DFT results

K2Li3Br5 (C2/m), (010) surface, 6.3 Å film by hybrid DFT (HSE06) -> electron affinity χ 1.66 eV
Au2Ga2Sb (P63/mmc) by DFT (r2SCAN) -> enthalpy of formation -0.14 eV per atom